Calculated properties

With PBEsol ΔSCF on r²SCAN+rVV10 geometries, we obtain for a surface O atom (bonded to Si, and to Si of the adsorbate; 0.3 Å below the adsorbate-free surface's top heavy atom) beside the adsorbed product of the step O-SiMe3* + SiH2Cl2 → O-SiH2Cl* + SiMe3Cl (earlier: SiMe3(NMe2) binds at O-H and loses NMe2 as HNMe2) on (101) face of alpha-cristobalite SiO₂ carrying 4.9 hydroxyls per square nanometre as single silanols (surface concentration Γ = 0.61 nm⁻²) (remark: its lab check passed, but had no case like this; the product may have lower forms) a core-level O 1s binding energy (from the vacuum level of the adsorbate-free surface, calibrated to one measured line) of 538.19 eV and a core-level O 1s binding-energy shift (relative to the substrate's own line) of 0.25 eV.